Simulation summary

compound & space group & system & method & remark & result \\
\hline
trigonal W₂C & No. 162 & dissolved Al, element-rich limits at μi = μi(pure element) or where a vacancy formation energy reaches zero, other compounds neglected & PBEsol on r²SCAN geometries & the same calculation in r2SCAN missed its lab check & activation energy for W-vacancy-mediated diffusion at equilibrium under W-rich conditions, referenced to the most stable site 4.56 eV; Q (V_W mechanism, equilibrium, C-rich, from the most stable site) 4.45 eV \\
tetragonal WSi₂ & No. 139 & dissolved Ni, element-rich limits at μi = μi(pure element) or where a vacancy formation energy reaches zero, other compounds neglected & r²SCAN & this method missed its lab check; may not be converged with the cell's size; this route is in doubt & activation energy for W-vacancy-mediated diffusion at equilibrium under W-rich conditions, referenced to the most stable site 11.05 eV; Q (V_Si mechanism, equilibrium, W-rich, from the most stable site) 2.47 eV; Q (V_W mechanism, equilibrium, Si-rich, from the most stable site) 8.89 eV; activation energy for Si-vacancy-mediated diffusion at equilibrium under Si-rich conditions, referenced to the most stable site 3.12 eV \\